DFT results

Pb2HgS2Cl2 in C2/m, No. 12, +3% biaxial strain parallel to (001), zero out-of-plane strain by SevenNet-l3i5 (machine-learned potential) => strain energy 6.970 meV per atom, mean in-plane stress σ∥ (positive = tensile) 1.074 GPa
gamma-manganese(II) sulfide, parallel (FM) spin order by HSE06 => net magnetization 2.50 μB/atom
Zn8S5Se2Te in P3m1, No. 156, (0001) plane strained biaxially by +0.75% by r2SCAN => V/N 21.6 A^3/atom
HfSnPtSe6 in R3, No. 146, at 4 GPa by r2SCAN+D3(BJ) => theoretical direct band gap 1.161 eV
CeOI2 in R3m, No. 160 by MS0 (remark: doubtful: it includes the strain energy of another functional's geometry) => formation energy from the elements -2.17 eV atom⁻¹
Au2C2N2TeSe in P3m1 by r2SCAN => mass density 5.138 g cm⁻³, average nearest-neighbor distance 1.665 Å, lattice parameter a 4.534 Å, c 23.69 Å, avg. 1NN shell distance (Au site) 2.388 Å
BaSrZr2O6 in Amm2, No. 38, (100) plane strained biaxially by -1% by SevenNet-0+D3(BJ) (machine-learned potential) => strain energy 3.181 meV per atom, mean in-plane stress σ∥ (positive = tensile) -3.521 GPa
Co5Ni4 in I4/mmm by PET-OMat-S (machine-learned potential) => B0 181 GPa